First-principles data

## P42/mnm Bi2MgO6(100) on I23 Bi12GeO20(100)
r²SCAN+rVV10 results
shortest film–substrate distance: 2.05 Å

## tetragonal Hf3Te2(001)/orthorhombic Sr3As4(110)
r²SCAN+rVV10 results
remark: this method failed a lab check: work of separation
work of separation: 0.372 J/m^2

## tetragonal Mo5Si3(100)/cubic TaN(100)
r²SCAN+rVV10 results
work of separation: 3.32 J/m^2
shortest film–substrate distance: 2.21 Å
contact potential difference (CPD): 1.24 eV

## Ama2 Sr2GeSe4(010) on F-43m CdS(110)
r²SCAN+rVV10 results
work of separation: 0.785 J/m^2
shortest film–substrate distance: 2.68 Å
interfacial dipole shift: -1.14 eV

## cubic ScPt3(100) deposited on monoclinic PbTi3O7(001), lattice match 2
r²SCAN+rVV10 with HSE06 band edges results
remark: this method failed a lab check: a barrier's change between two metals on one substrate
n-type Schottky barrier: 0.939 eV
p-type Schottky barrier: 2.35 eV

## C49 ZrSi2(001)/hexagonal SrAg5(10-10)
r²SCAN+rVV10 results
work of separation: 1.76 J/m^2
shortest film–substrate distance: 2.41 Å
contact potential difference (CPD): 0.116 eV

## Pm-3m ScRh3(100) on F-43m CdSe(100)
r²SCAN+rVV10 results
shortest film–substrate distance: 2.37 Å
interfacial dipole shift: -1.12 eV

## tetragonal CuGaS2(110)/cubic Si(100), lattice match 3
r²SCAN+rVV10 results
work of separation: 1.19 J/m^2
shortest film–substrate distance: 2.16 Å
interfacial dipole shift: 0.301 eV

## InOBr/GeSe bilayer
HSE06 with r²SCAN's spin-orbit shift results
computed band gap E_g of GeSe: 1.82 eV
computed band gap E_g of InOBr: 3.65 eV

## Cd/Cd2SeTe(001) contact
DFT-r2SCAN results
interface energy E_int: 0.423 J/m^2

## P63/mmc Ti(10-11) on Cmc21 BaMgF4(010)
r²SCAN+rVV10 with HSE06 band edges results
remark: this method failed a lab check: a barrier's change between two metals on one substrate
n-type Schottky barrier: 1.54 eV
p-type Schottky barrier: 7.92 eV

## NiSi/AlGaAs2(110) contact
r²SCAN with HSE06 band edges results
remark: this method failed a lab check: a barrier's change between two contacts on one III–V crystal; this method failed a lab check: a barrier's change between two nitrides or other such compounds on Si or Ge
n-type Schottky barrier: 0.870 eV
p-type Schottky barrier: 0.869 eV